Simulation summary

- ZrNbZn<sub>6</sub> (P4/mmm), magnesium substituting for zinc (Mg<sub>Zn</sub>) (next to 4 Nb and 8 Zn), on 1 of 24 sublattice sites: r²SCAN density of electronic states g(E) within roughly 0.4 eV on either side of the Fermi level 0.495 states/eV per atom
- Y<sub>2</sub>GaSi<sub>2</sub> (P4/mbm), zinc substituting for gallium (Zn<sub>Ga</sub>), on 1 of 6 sublattice sites: r²SCAN density of electronic states g(E) within roughly 0.4 eV on either side of the Fermi level 0.327 states/eV per atom
- TaMnPt<sub>2</sub> (I4/mmm): HSE density of electronic states g(E) within roughly 0.4 eV on either side of the Fermi level 0.415 states/eV per atom, spin polarization around the Fermi energy -42.68 %, maximum local spin moment 3.909 μ_B
- WVS4 (P-3m1), point defect Sc_V, site fraction 1/6: GGA-PBEsol density of electronic states g(E) within roughly 0.4 eV on either side of the Fermi level 0.292 states/eV per atom, spin polarization around the Fermi energy -11.22 %, total spin moment per cell 2.154 μ_B, maximum local spin moment 0.883 μ_B
- Sr<sub>2</sub>Ag<sub>3</sub>ZnAl<sub>4</sub> (P-4m2), lead substituting for aluminum (Pb<sub>Al</sub>) (site 1 of 3), 25% Pb-doped: DFT-LDA density of electronic states g(E) within roughly 0.4 eV on either side of the Fermi level 0.449 states/eV per atom
- YNiAl<sub>5</sub> (P4/mmm), scandium substituting for yttrium (Sc<sub>Y</sub>), on 1 of 4 sublattice sites: HSE density of electronic states g(E) within roughly 0.4 eV on either side of the Fermi level 0.267 states/eV per atom
- Y2Ni6Al3Tl (C2/m): TM density of electronic states g(E) within roughly 0.4 eV on either side of the Fermi level 0.765 states/eV per atom
- V2GaC (P63/mmc), Nb substituting for Ga, 1 in 8: HLE17 density of electronic states g(E) within roughly 0.4 eV on either side of the Fermi level 0.671 states/eV per atom
- LaZrPd6 (P4/mmm): GGA-PBEsol density of electronic states g(E) within roughly 0.4 eV on either side of the Fermi level 0.219 states/eV per atom
- Ti<sub>4</sub>ZnGa<sub>11</sub> (P4mm), niobium substituting for titanium (Nb<sub>Ti</sub>) (site 3 of 4), 25% Nb-doped: HISS density of electronic states g(E) within roughly 0.4 eV on either side of the Fermi level 0.207 states/eV per atom
- Pd<sub>2</sub>Si (P31m), tungsten substituting for silicon (W<sub>Si</sub>) (site 2 of 2), on 1 of 9 sublattice sites: revTPSS density of electronic states g(E) within roughly 0.4 eV on either side of the Fermi level 0.247 states/eV per atom
- U<sub>3</sub>Ga<sub>5</sub> (Cmmm), germanium substituting for gallium (Ge<sub>Ga</sub>) (site 2 of 3), 10% Ge-doped: rVV10 (remark: doubtful: it relaxed to a cell whose proportions differ from the given one's by over 8%) density of electronic states g(E) within roughly 0.4 eV on either side of the Fermi level 1.558 states/eV per atom, spin polarization around the Fermi energy 35.70 %, total spin moment per cell 12.6 μ_B, maximum local spin moment 1.949 μ_B
- Sc<sub>2</sub>MnPt<sub>9</sub> (P4/mmm), neutral interstitial hydrogen (H<sub>i</sub>), calculated in a cell of 24 atoms: DFT-LDA density of electronic states g(E) within roughly 0.4 eV on either side of the Fermi level 0.660 states/eV per atom, spin polarization around the Fermi energy 20.66 %, total spin moment per cell 7.88 μ_B, maximum local spin moment 3.591 μ_B
- Pd<sub>3</sub>Pt<sub>2</sub>Ag<sub>3</sub> (Amm2): HSE density of electronic states g(E) within roughly 0.4 eV on either side of the Fermi level 0.532 states/eV per atom
- Sr<sub>2</sub>PtZn<sub>3</sub>Ga<sub>4</sub> (P-4m2), neutral vacancy on the gallium sublattice (V<sub>Ga</sub>) (site 1 of 3), calculated in a cell of 30 atoms: BEEF-vdW density of electronic states g(E) within roughly 0.4 eV on either side of the Fermi level 0.448 states/eV per atom
- ZrCuGa (Imm2): rev-vdW-DF2 density of electronic states g(E) within roughly 0.4 eV on either side of the Fermi level 0.647 states/eV per atom